α-quartz SiO2 in P3221, B on Si's site next to B on Si's site by HSE (remark: shallow levels aren't counted) -> lowest stable charge state -2 e
m-hafnium(IV) oxide, Al-for-Hf substitution by HSE (remark: shallow levels aren't counted) -> lowest stable charge state -1 e